Simulation summary

We ran DFT (r2SCAN) on Sc5Zr3N8 (R-3m) and found that its elongation of the equilibrium morphology is 1, its flatness of the Wulff polyhedron is 1, its percentage of total facet area from the dominant form in the equilibrium morphology is 100 %, its area-averaged γ of the equilibrium crystal shape (ECS) is 1.51 J/m² and its E_f of a 5 nm nanoparticle is -1.970 eV per atom.

When Ba₂CdSe₃ (No. 62) is calculated with r2SCAN+rVV10, the elongation of the equilibrium morphology is 1.07, the flatness of the Wulff polyhedron is 1.049, the percentage of total facet area from the dominant form in the equilibrium morphology is 24 %, the area-averaged γ of the equilibrium crystal shape (ECS) is 0.59 J/m², the E_f of a 5 nm nanoparticle is -1.722 eV per atom and the Wulff crystal sphericity is 0.93.